DFT results

Task: estimate the transition-state theory with Eckart tunneling on r²SCAN-D4//ωB97X-D3(BJ) result for the gas-phase reaction Al(CH3)3 + Si(OH)3(Si(OH)3) → Al(Si(OH)3)(CH3)2 + Si(OH)3(CH3) (second reactant: a molecular model of an oxygen vacancy, which is an Si-Si bond; surface modeled: silica) (remark: not checked against measurements; the pair has a much lower bound form, so the molecule may stay on the site instead; another of the model's groups binds in the highest saddle, which may lie too low).
Answer: log10 k at 100 °C (high-pressure limit, k in cm³ molecule⁻¹ s⁻¹) -23.9, log10 k at 200 °C (high-pressure limit, k in cm³ molecule⁻¹ s⁻¹) -22.2, log10 k at 300 °C (high-pressure limit, k in cm³ molecule⁻¹ s⁻¹) -21.1 and log10 k at 400 °C (high-pressure limit, k in cm³ molecule⁻¹ s⁻¹) -20.4

Q: What does transition-state theory with Eckart tunneling on ωB97M-V//ωB97X-D3(BJ) give for the gas-phase reaction HfCpCl3 + B(OH)(OSiH3)2 → Hf(OB(OSiH3)2)CpCl2 + HCl (second reactant: a molecular model of boron's hydroxyl; surface modeled: silica) (remark: not checked against measurements)?
A: The log10 k at 100 °C (high-pressure limit, k in cm³ molecule⁻¹ s⁻¹) is -19.5, the log10 k at 200 °C (high-pressure limit, k in cm³ molecule⁻¹ s⁻¹) is -18.8, the log10 k at 300 °C (high-pressure limit, k in cm³ molecule⁻¹ s⁻¹) is -18.4 and the log10 k at 400 °C (high-pressure limit, k in cm³ molecule⁻¹ s⁻¹) is -18.1.

Task: estimate the transition-state theory with Eckart tunneling on PBE0-D3(BJ)//ωB97X-D3(BJ) result for the homogeneous gas reaction in which TiBr₄ and Zn(C₂H₅)₂ swap ligands to yield Ti(C₂H₅)Br₃ and Zn(C₂H₅)Br (remark: not checked against measurements; part of the path wasn't followed, so the barrier may be higher; overstated, as the saddle lies below the reactants).
Answer: log10 k at 100 °C (high-pressure limit, k in cm³ molecule⁻¹ s⁻¹) -15.3, log10 k at 200 °C (high-pressure limit, k in cm³ molecule⁻¹ s⁻¹) -15.3, log10 k at 300 °C (high-pressure limit, k in cm³ molecule⁻¹ s⁻¹) -15.3 and log10 k at 400 °C (high-pressure limit, k in cm³ molecule⁻¹ s⁻¹) -15.2

Q: What does transition-state theory with Eckart tunneling on r²SCAN-D4//ωB97X-D3(BJ) give for the homogeneous gas reaction of RhCl(CO)₂ with N₂O yielding RhOCl(CO)₂ and N₂ by transfer of an oxygen atom (remark: the same calculation in ωB97M-V missed its lab check on rates; needs a change of spin, so may be far slower)?
A: The base-10 logarithm of the bimolecular rate constant in cm³ molecule⁻¹ s⁻¹ for the singlet path at 100 °C in the high-pressure limit is -26.7, the base-10 logarithm of the bimolecular rate constant in cm³ molecule⁻¹ s⁻¹ for the singlet path at 200 °C in the high-pressure limit is -23.8, the base-10 logarithm of the bimolecular rate constant in cm³ molecule⁻¹ s⁻¹ for the singlet path at 300 °C in the high-pressure limit is -21.9 and the base-10 logarithm of the bimolecular rate constant in cm³ molecule⁻¹ s⁻¹ for the singlet path at 400 °C in the high-pressure limit is -20.5.

Q: What does transition-state theory with Eckart tunneling on PW6B95-D3(BJ)//ωB97X-D3(BJ) give for the reaction of SiF₄ with CH₃OH to form SiF₃OCH₃ and HF in the gas phase (remark: the same calculation in ωB97M-V missed its lab check on rates)?
A: The log10 k at 100 °C (high-pressure limit, k in cm³ molecule⁻¹ s⁻¹) is -24.4, the log10 k at 200 °C (high-pressure limit, k in cm³ molecule⁻¹ s⁻¹) is -22.1, the log10 k at 300 °C (high-pressure limit, k in cm³ molecule⁻¹ s⁻¹) is -20.6 and the log10 k at 400 °C (high-pressure limit, k in cm³ molecule⁻¹ s⁻¹) is -19.5.

Q: What does transition-state theory with Eckart tunneling on PW6B95-D3(BJ)//ωB97X-D3(BJ) give for the abstraction reaction MoO₂Cl₂ + H → MoO₂Cl + HCl in the gas phase (remark: not checked against measurements; a lower saddle may exist)?
A: The log10 k at 100 °C (high-pressure limit, k in cm³ molecule⁻¹ s⁻¹) is -12.0, the log10 k at 200 °C (high-pressure limit, k in cm³ molecule⁻¹ s⁻¹) is -11.7, the log10 k at 300 °C (high-pressure limit, k in cm³ molecule⁻¹ s⁻¹) is -11.5 and the log10 k at 400 °C (high-pressure limit, k in cm³ molecule⁻¹ s⁻¹) is -11.3.

Q: What does transition-state theory with Eckart tunneling on ωB97M-V//ωB97X-D3(BJ) give for the gas-phase reaction Hf(CH3O)(MeCp)2(CH3) + C6H5OH → Hf(OC6H5)(CH3O)(MeCp)2 + CH4 (second reactant: a molecular model of a phenolic hydroxyl; surface modeled: an oxidised carbon mask, or a resist) (remark: not checked against measurements)?
A: The log10 k at 100 °C (high-pressure limit, k in cm³ molecule⁻¹ s⁻¹) is -20.5, the log10 k at 200 °C (high-pressure limit, k in cm³ molecule⁻¹ s⁻¹) is -19.7, the log10 k at 300 °C (high-pressure limit, k in cm³ molecule⁻¹ s⁻¹) is -19.2 and the log10 k at 400 °C (high-pressure limit, k in cm³ molecule⁻¹ s⁻¹) is -18.8.

Task: estimate the transition-state theory with Eckart tunneling on PW6B95-D3(BJ)//ωB97X-D3(BJ) result for the gas-phase reaction Al(CH3CH(CH3)O)(CH3)2 + Si(NH2)4 → Al(NHSi(NH2)3)(CH3CH(CH3)O)(CH3) + CH4 (second reactant: a molecular model of an amino group; surface modeled: silicon nitride) (remark: not checked against measurements).
Answer: log10 k at 100 °C (high-pressure limit, k in cm³ molecule⁻¹ s⁻¹) -17.9, log10 k at 200 °C (high-pressure limit, k in cm³ molecule⁻¹ s⁻¹) -17.7, log10 k at 300 °C (high-pressure limit, k in cm³ molecule⁻¹ s⁻¹) -17.5 and log10 k at 400 °C (high-pressure limit, k in cm³ molecule⁻¹ s⁻¹) -17.3